At the transition-state theory on rev-vdW-DF2//r2SCAN+rVV10 (no better than guessing on published processes) level, the initial uptake of MoCl5 after the inhibitor pyrrole (100 Pa; a layer with a one-molecule gap in each cell wherever it stays) on adsorbate-free TiN(100) paired with non-crystalline SiO2 bearing 4.1 OH per square nanometre (precursor at 10 Pa) (remark: this method missed its lab check on sticking probabilities; first steps on ideal surfaces, not a film's selectivity; one patch of a glass that a learned potential made; the limits are for a further step that takes 1 s or no time; the slab has a lower form; this approach missed its lab check on selectivity; uptake on SiO2 is rough; uptake on TiN(100) may be too high) shows a lower bound on log₁₀(r_TiN(100)/r_SiO2) at 550 °C of -0.1 and an upper limit of lg(R_TiN(100)/R_SiO2) at T = 550 °C of 2.8.